First-principles data

Ba2SiTe4 (P21/m) by r2SCAN+rVV10 -> enthalpy of formation -1.28 eV/atom